Zn₃PdNi₃La₂Ge₃ (P3m1) by DFT-PBE (remark: doubtful: it includes the strain energy of another functional's geometry) => energy of mixing ΔE_mix (reference states: La₂Pd₄Zn₃Ge₃ and La₂Ni₄Zn₃Ge₃, both in space group P6/mmm) 8.918 meV atom⁻¹